According to PBE+D3, the (11-20) GaAl3As4 surface in R3m, #160 (film thickness 6.0 Å) has an ionization energy of 5.13 eV. According to DFT (PBEsol), the (10-10) 2H-AlN surface (film thickness 8.1 Å) has an ionization energy of 5.71 eV. When AlN (P63mc) is measured, the ionisation energy is 9.5 eV (air-exposed epitaxial film, unchanged after sputter and anneal, synchrotron ARUPS). According to DFT-LDA, a sheet of MoSSe in P-3m1, #164 (N = 3 layers) (remark: doubtful) has an ionization energy of 4.71 eV. At the HSE06 hybrid DFT level, the (110) zinc blende InN surface (film thickness 8.9 Å) shows an ionization energy of 5.84 eV. According to DFT-LDA, a sheet of Ga6Te3SeS2 (remark: doubtful) has an ionization energy of 4.93 eV. At the PBE+D3(BJ) level, a sheet of MoSeTe in R3m, #160 (layer count 1) (remark: doubtful) shows an ionization energy of 5.47 eV. According to HSE06@PBE, the (010) Ta2O5 surface in Cmmm, #65 (film thickness 6.6 Å) has an ionization energy of 6.87 eV. At the r2SCAN meta-GGA level, a sheet of Mg4CaZnCl12 shows an ionization energy of 8.45 eV. According to PW91, the (010) AlBN2 surface in Pmc21, #26 (film thickness 15.0 Å) has an ionization energy of 5.26 eV. According to DFT-LDA, the (001) Ruddlesden-Popper Ba2SnO4 surface (film thickness 19.8 Å) has an ionization energy of 4.09 eV. According to HSE06 hybrid DFT, a sheet of Sb2SeTe2 in R-3m, #166 (layer count 1) (remark: doubtful) has an ionization energy of 5.10 eV. At the DFT (PBE) level, the (010) GaAlB2N4 surface in Cm, #8 (film thickness 4.2 Å) shows an ionization energy of 5.39 eV. According to RPBE, a (001) film of TiO2 (t ≈ 9 Å, outermost O atoms replaced with Se) has an ionization energy of 6.49 eV. According to PBE0@PBE, the (100) Ga5As4Sb surface in Imm2, #44 (film thickness 6.1 Å) has an ionization energy of 5.58 eV. At the DFT (PBE) level, the (001) t-LaNbO4 surface (film thickness 8.8 Å) shows an ionization energy of 6.91 eV. According to DFT (PBEsol), the (11-20) surface of Cd3ZnS2Se2 in R3m (4.1 Å film) has an ionization energy of 5.91 eV. According to vdW-DF-cx, the (001) surface of rutile SnO2 in P42/mnm (4.8 Å film) has an ionization energy of 6.18 eV. When SnO2 (P42/mnm) is measured, the ionisation energy is 8.6 eV. At the HSE06@PBE level, a sheet of Mg4I5Br3 shows an ionization energy of 6.92 eV. At the r²SCAN+rVV10 level, the (11-20) PbCdSSe surface in P3m1, #156 (film thickness 8.1 Å) shows an ionization energy of 5.61 eV. At the SCAN level, the (010) surface of AgInS2 in Pna21 (12.3 Å film) shows an ionization energy of 6.05 eV. According to PBE+D3(BJ), a sheet of In2SeS in P63mc, #186 (N = 2 layers) (remark: doubtful) has an ionization energy of 6.07 eV. According to RPBE, the (10-10) Sc2InN3 surface in P-3m1, #164 (film thickness 11.1 Å) has an ionization energy of 3.28 eV. At the revTPSS level, the (010) surface of YSc4N5 in Immm (6.9 Å film) shows an ionization energy of 3.35 eV. At the PBE+D4 level, the (001) anticotunnite Na2S surface (film thickness 8.3 Å) shows an ionization energy of 3.78 eV.